At the r²SCAN, harmonic level, Ba1 H1 In1 Pb1 [No. 156] (element: Ba) shows a one-dimensional root-mean-square displacement of barium at 298 K from r2SCAN of 0.127 Å.